First-principles data

| Crystal | Symmetry | Method | Remark | Formation enthalpy [eV atom⁻¹] | lab value |
|---|---|---|---|---|---|
| orthorhombic CdCaAsI | Pmm2, orthorhombic | DFT (PBE) | - | -0.77 | - |
| Ta2N | P63/mmc | LAK | doubtful: it includes the strain energy of another functional's geometry | -0.74 | Ta2N (hexagonal L'3, P63/mmc): formation enthalpy -64.7 kcal/mol (298 K) |